DFT (PBE) gives the V-Al-Sn compound V12AlSn3 (space group Pmmm, No. 47) (at 20 GPa) a mean atomic volume of 13.5 Å³ per atom.
DFT-LDA predicts that CdZn9 (space group Amm2) (+1.5% biaxial strain in the (001) plane) (remark: doubtful: the k-mesh, or the interpolation on it, may be too coarse) has an average DOS within approximately ±0.2 eV of the Fermi level of 0.271 states/eV per atom.
DFT-LDA predicts that TiS (space group P63/mmc) (+2.25% biaxial strain in the (0001) plane, other dimensions held) has a theoretical bandgap of 0.00 eV.
HSEsol gives manganese dibromide (MnBr2) (space group C2/m, No. 12) (+0.8% biaxial strain in the (001) plane) a largest atomic spin magnetic moment of 4.547 μ_B. Measurements on unstrained MnBr2 (trigonal, P-3m1) find an ordered moment of 5 μB (for Mn, 1.35 K).
DFT-LDA predicts that Hf2Zr2C3N (space group R3m) (+3% uniaxial strain along [0001]) has an average DOS within approximately ±0.2 eV of the Fermi level of 0.175 states/eV per atom, a strain energy per atom of 14.95 meV atom⁻¹ and a uniaxial stress σ (positive in tension) of 13.17 GPa.
DFT (PBE) predicts that indium gallium antimonide (In5GaSb6) (space group Cm, No. 8) has a density of 5.377 g/cm3, an avg. NN distance rNN of 2.797 Å, an a of 8.038 Å, a b-axis length of 13.93 Å, a lattice parameter c of 8.042 Å and a lattice parameter β (conventional cell) of 109.4 degrees.
r2SCAN meta-GGA gives MoW2GeSi5 (space group Cm, No. 8) an average DOS within approximately ±0.2 eV of the Fermi level of 0.077 states/eV per atom.
SevenNet-l3i5 (machine-learned potential) gives zinc indium aluminum oxide (Zn2InAlO5) (space group P6_3/mmc, No. 194) a minimum optical phonon frequency ω_min at the Γ point (imaginary modes negative) of 38.42 cm⁻¹.